Computed values

Q: What does PBEsol with spin–orbit coupling + Boltzmann transport give for fcc Ir(110) with a single O adatom per supercell (125 Å² surface supercell) (remark: the same calculation in r2SCAN missed its lab check)?
A: The complement of the specularity parameter, 1 - p (0 for specular scattering) is 0.555, the surface-scattering contribution to the resistivity–thickness product per surface, thick-film limit, averaged over current directions is 4.08 μΩ cm nm, the thickness-normalised excess resistivity Δρ·d for one surface of a thick film, current in the [1-10] direction is 3.32 μΩ cm nm, the thickness-normalised excess resistivity Δρ·d for one surface of a thick film, current in the [001] direction is 4.83 μΩ cm nm, the diffuse electron scattering cross section per defect is 14.9 Å² and the increase in ρt over the clean surface, normalized to 1 defect per nm² is 1.09 μΩ cm nm.

Task: estimate the ωB97M-V/C-PCM//B3LYP-D4 result for the aqueous cleavage of the Si-O bond of SiF3-OSO2OH (a cluster model of SiO2 in sulfuric acid) by HF (associative pathway, 3 additional explicit waters, etchant concentration 1 mol/L) (remark: this method missed its lab check; the change with temperature is unreliable).
Answer: log10 k (Eyring, per bond, k in s⁻¹, 80 °C, 1 M etchant) 8.4

Q: What does CCSD(T)//PBE0-D3(BJ) give for the gas-phase reaction Ni(Me-amd)2 → Ni(CH3NC(CH3)NCH2) + HMe-amd (HMe-amd: N,N'-dimethylacetamidine, Me-amd: N,N'-dimethylacetamidinate) (remark: not checked against measurements; a large T1 diagnostic; a ground state's spin is unsure)?
A: The enthalpy of reaction at 298 K is 240.5 kJ/mol.

Task: estimate the rev-vdW-DF2//r2SCAN+rVV10 result for the etch step (*GeF)(*Si)2SiF + HF(g) → (*GeF)(*Si)SiF2 + *SiH (HF breaking the Si-Si back bond) on F/Si₀.₅Ge₀.₅(100)-(2×1) at a coverage of one F on each dimer atom (attack on the 2.36 Å bond of Si, initial distances to F, Si, Si and Ge of 1.60, 2.35, 2.36 and 2.47 Å respectively, 1.22 nm² slab cell) (remark: r2SCAN+rVV10 missed its lab check on barriers; one random arrangement of the alloy).
Answer: activation barrier relative to the adsorbed reactants 1.58 eV, transition-state energy relative to the separated reactants 1.07 eV and ΔE‡_rev 1.86 eV